amorphous oxide of In and Zn in the atomic ratio 5:1, In atom (bonded to 6 O; 3.83 Å from the defect) at interstitial H (charge -1; as H on metal; nearest metals In at 1.8 Å, In at 2.3 Å, In at 2.4 Å, In at 3.6 Å and In at 3.7 Å)
functional: DFT (r2SCAN)
remark: not checked against measurements; a learned potential made the glass; usually not the lowest form at this charge; includes a lasting rearrangement of the glass; without the cell's charged background, about 0.2 eV higher per unit of positive charge; with the core hole its sign may differ
In 1s binding energy shift without final-state effects, relative to the In average in the defect-free film: -0.24 eV
initial-state In 1s core-level shift (CLS) from the same atom's binding energy in the pristine structure: 0.05 eV

amorphous SiO2 with 4.1 F per nm², ligand transfer F* + AlCl2(CH3) → Cl* + AlFCl(CH3), which hands Cl to a top Si atom (originally bonded to 3 O and 1 F), 1.45 nm² cell
functional: ωB97M-V//r2SCAN+rVV10 with a CCSD(T) cluster correction
remark: not checked against measurements; one patch of a glass that a learned potential made; the surface is metastable, as it has a lower form
E_ads before reaction (negative = bound): -0.82 eV
reaction energy ΔE = E(separated products) − E(separated reactants): 0.34 eV
reaction energy to the adsorbed products, referenced to the separated reactants, excluding desorption: -0.72 eV
product desorption energy: 1.05 eV

GaP, H–vacancy complex (Hᵢ–V(P)), charge -1, spin 1/2, about Cs symmetry, nucleus: P with 4 Ga at 2.35 to 2.40 Å, 2.4 Å from the atom with the most spin
functional: hybrid DFT (HSE06)
remark: the isotropic part lacks core polarization
³¹P Fermi contact hyperfine constant: 199 MHz
dipolar ³¹P hyperfine coupling T (A∥ = A_iso + 2T): 19.6 MHz

chlorinated monoclinic HfO₂(1̄11) bearing 2.3 terminal Cl/nm² and 6.9 μ-Cl/nm², one impact of a neutral 15 eV Ar atom, impinging along the normal, 0.1 Å off the middle of the widest gap between top atoms, lateral distances 0.14 Å to O sitting 0.6 Å below the top and 1.89 Å to Hf sitting 0.1 Å below the top, 0 K slab
functional: r2SCAN molecular dynamics
remark: the total energy wasn't well conserved; one trajectory, not a mean
maximum O recoil energy in the slab: 2.55 eV
maximum Hf recoil energy in the slab: 1.01 eV
maximum Cl recoil energy in the slab: 0.87 eV

polar Pca2₁ HfO₂ containing La on 6.25% of cation sites together with compensating O-site vacancies on 1.56% of O sites, ε = 0% (biaxial), (111) film, Hf₃₀La₂O₆₃ SQS supercell, uniform P reversal, spacer and polar layers trading places
functional: DFT-LDA
remark: not checked against measurements; another path to the same state is lower
ferroelectric switching energy barrier: 63.5 meV per formula unit

hydroxylated α-Al₂O₃(0001) surface with 15.3 nm⁻² of bridging OH, reaction O-H* + (O)2GaEt* → (O)3Ga* + C2H6 (later ligand exchange; following O-H* + GaEt3 → O-GaEt2* + C2H6 and then O-H* + O-GaEt2* → (O)2GaEt* + C2H6; the grafted Ga is bonded to two O and one OH of the surface), computational cell spanning 1.37 nm^2
functional: r2SCAN+rVV10
remark: this method missed its lab check on barriers
Ea: 1.56 eV
activation barrier for the reverse reaction, starting from the adsorbed products: 1.24 eV

thermal (non-plasma) ALD of MoSi₂ on Si-terminated h-MoSi₂(101̄1) using MoCl₄, SiH₄ and H₂ in sequence, doses: 10 Pa for 2 s then 100 Pa for 10 s then 100 Pa for 10 s, with 5 s purges
functional: a mean-field microkinetic model on rev-vdW-DF2 (worse than guessing on published processes)
remark: this model missed its lab check; some by-products' volatility is assumed; saturation is unsure, as dense layers rebuild the surface; no growth of MoSi2; that may be false, as this functional puts deposition too far uphill
net Mo growth per cycle at 100 °C: 0.00 atoms/nm²
net Si growth per cycle at 100 °C: 0.00 atoms/nm²

bare Rh(111), ordered monolayer of the amine C8H19N (R-NH2 → RNH2*, R = octyl), 5.36 molecules per nm², 1 per cell
functional: optB88-vdW on rev-vdW-DF2 geometries
remark: this kind of calculation missed its lab check; such changes were mostly too negative; noisy by about 0.05 eV
ΔWF upon coating: -3.36 eV

a-In–Ga–Zn–O with cation ratio In:Ga:Zn = 1:4:1, Zn atom (bonded to 4 O at 1.97 to 2.04 Å), undefected host, quenched structure no. 6
functional: HSE06 on r2SCAN geometries
remark: such values missed their lab check; a learned potential made the glass
zinc-67 quadrupolar coupling C_Q: 30.8 MHz

a-Ga₂O₃, Ga atom (neighbours O at 1.81, 1.87, 1.88 and 1.93 Å; nearest metal Ga at 2.99 Å; 4.33 Å from the defect) at an O vacancy holding one H (charge 0; as H on metal; the missing O was bonded to 3 Ga; nearest metals Ga at 1.5 Å, Ga at 1.7 Å, Ga at 2.7 Å, Ga at 2.8 Å and Ga at 3.4 Å)
functional: DFT (r2SCAN)
remark: not checked against measurements; a learned potential made the glass; this method's Ga and In couplings were 30 to 70% too small in two measured radicals; the isotropic part lacks core polarization; this form is never the stable one in HSE06
⁶⁹Ga isotropic hyperfine coupling constant: 95.0 MHz
⁶⁹Ga hyperfine tensor eigenvalue closest to zero: 91.0 MHz
intermediate-magnitude principal component of the gallium-69 hyperfine interaction: 92.0 MHz
principal ⁶⁹Ga hyperfine coupling constant of largest magnitude: 101 MHz

amorphous oxide of In and Zn in the atomic ratio 2:1, O atom (bonded to 4 In; 2.59 Å from the defect) at an O vacancy holding two H (charge +2; as one H on metal and a hydroxyl; the missing O was bonded to 3 In and 1 Zn; nearest metals In at 2.1 Å, In at 2.1 Å, In at 2.6 Å, Zn at 2.9 Å and In at 3.2 Å)
functional: DFT (r2SCAN)
remark: not checked against measurements; a learned potential made the glass; without the cell's charged background, about 0.2 eV higher per unit of positive charge; with the core hole its sign may differ
O 1s binding energy shift without final-state effects, relative to the O average in the defect-free film: 0.35 eV
initial-state O 1s core-level shift (CLS) from the same atom's binding energy in the pristine structure: 0.44 eV

a-In₂O₃, O atom (neighbours In at 2.08 Å (which has 5 O), In at 2.16 Å (6 O), In at 2.20 Å (4 O), In at 2.24 Å (5 O); 2.52 Å from the defect) at interstitial H (charge -1; as H on metal; nearest metals In at 1.9 Å, In at 2.0 Å, In at 2.9 Å, In at 3.3 Å and In at 3.4 Å)
functional: LAK on r2SCAN geometries
remark: such values missed their lab check; a learned potential made the glass; the structure isn't a minimum in HSE06; usually not the lowest form at this charge
¹⁷O C_Q: 1.42 MHz
η (EFG): 0.65

3C-SiC in F4̄3m, No. 216, Fe-on-Si substitution (FeSi), total magnetization (μB): 2 for q = +2, 1 for q = +1
functional: DFT (r2SCAN)
remark: the spin is unsure; one charge would lose its carrier to a band; such values missed their lab check
emission linewidth at 0 K for electron capture by the +2 charge state: 0.29 eV

trigonal Nb₂N in P3̄1m, No. 162, Os-on-Nb substitution (OsNb)
functional: DFT (r2SCAN)
Os Bader charge: -0.39 e
atomic magnetic moment of osmium: 0 μB
relaxation volume ΔV_rel: -2.9 Å³
shortest Os-N interatomic distance: 2.06 angstrom

Mo interstitial in a-SrTiO₃, defect charge +2, energetically preferred site of each cell, arithmetic mean over cells
functional: DFT (r2SCAN)
remark: a learned potential made the glass; charge or spin leaves the guest in some cells
q_Bader(Mo): 1.81 e
total magnetic moment: 2 μB

loss of one H atom from adsorbed CH₃CH(CH₃)OH to the Mo(110) surface, leaving CH₃CH(CH₃)O* and H*, at a CH₂CHCH₂ precoverage of 2.7 per nm², periodic surface cell of 1.12 square nanometres
functional: harmonic transition-state theory on r2SCAN+rVV10//rev-vdW-DF2
remark: the same calculation in rev-vdW-DF2 missed its lab check on clean surfaces' barriers; the barrier may be too high, as the path starts above the reactants' lowest state; any barrier to entering the layer is left out; may be too fast, as any rise to the separated fragments isn't counted
log10(sr) at 300 °C, with sr the reactive sticking coefficient without blocking by the layer: -0.5

a-In–Ga–Zn–O with cation ratio In:Ga:Zn = 2:1:3, O atom (neighbours Ga at 1.85 Å (which has 4 O), Zn at 2.06 Å (3 O), In at 2.12 Å (5 O), Zn at 2.16 Å (4 O); 2.47 Å from the defect) at an O vacancy (charge 0; the missing O was bonded to 1 Ga and 2 Zn; nearest metals Ga at 1.4 Å, Zn at 1.5 Å, Zn at 2.1 Å, Zn at 3.1 Å and In at 3.5 Å)
functional: r2SCAN ΔSCF
remark: not checked against measurements; a learned potential made the glass
oxygen 1s core-level binding energy minus its mean value in the film without defects: 0.19 eV

hexagonal ZrB₂ in P6/mmm, No. 191, vacancy-mediated migration of Cd, on the Zr sublattice, in a pair with one Zr vacancy
functional: DFT (r2SCAN)
remark: not checked against measurements; activation energies built on it missed their lab check
Em in the (001) plane: 5.01 eV
upper bound on the barrier to 3D long-range migration, Em: 8.47 eV
maximum saddle-point energy of the dopant-moving jumps, with the lowest dopant–vacancy pair as zero: 0.77 eV

amorphous oxide of Ga and Zn in the atomic ratio 5:1, O atom (bonded to 2 Ga and 1 Zn; 3.42 Å from the defect) at an O vacancy (charge 0; the missing O was bonded to 1 Ga and 2 Zn; nearest metals Ga at 1.5 Å, Zn at 1.6 Å, Zn at 2.5 Å, Ga at 3.2 Å and Ga at 3.5 Å)
functional: DFT (r2SCAN)
remark: such values missed their lab check; a learned potential made the glass
¹⁷O C_Q: 5.52 MHz
η (EFG): 0.83

cubic ordered In₀.₂₅Al₀.₇₅As in P4̄3m, No. 215, Gd-on-Al substitution (GdAl), ordered alloy
functional: hybrid DFT (HSE06)
sole stable charge state: 0.00 e

the reaction SiH3I* → SiH2I* + H* on Si-terminated HfSi(210) (axes b < c < a)
functional: harmonic transition-state theory on rev-vdW-DF2
remark: this method missed its lab check on barriers; the barrier may be far too high, as the path may not begin at the reactant's lowest pose; it probably has a faster way to split
lg(k_fwd/s⁻¹) at 200 °C: 8.6
lg(k_fwd/s⁻¹) at 300 °C: 9.5
lg(k_fwd/s⁻¹) at 400 °C: 10.0
lg(k_rev/s⁻¹) at 300 °C, site-normalised, unit coverages: 9.4
log10 of the reactive sticking coefficient at 300 °C: 0.0

a-In–Ga–Zn–O with cation ratio In:Ga:Zn = 3:2:1, O atom (bonded to 1 In and 2 Ga; to 2 In and 2 Ga without the defect; 2.66 Å from the defect) at an O vacancy (charge +2; the missing O was bonded to 1 In, 2 Ga and 1 Zn; nearest metals In at 2.3 Å, Ga at 2.3 Å, Ga at 2.4 Å, Zn at 2.9 Å and Ga at 3.0 Å)
functional: LAK on r2SCAN geometries
remark: such values missed their lab check; a learned potential made the glass
¹⁷O C_Q: 4.21 MHz

SiH3CH3 adsorbed on Ru/Si-terminated CsCl-type RuSi(110) precovered with 3.1 PF3 per nm², 0.97 nm² cell
functional: rev-vdW-DF2
remark: it may split as it lands
net adsorbate charge (Bader partitioning of the electron density): 0.16 e
work function shift upon adsorption: -0.38 eV
top harmonic vibrational frequency of the adsorbed species: 3044 cm^-1

the reaction ScCp3(g) + SiHCl3(g) + 5/2 H2(g) → ScSi(s) + 3 CpH(g) + 3 HCl(g)
functional: r2SCAN+rVV10//rev-vdW-DF2
remark: this method missed its lab check, putting depositions too far uphill
electronic contribution to the reaction energy: 4.22 eV
reaction free energy at 200 °C with each gas at 1 bar: 2.99 eV
reaction free energy at 300 °C with each gas at 1 bar: 2.71 eV
reaction free energy at 400 °C with each gas at 1 bar: 2.45 eV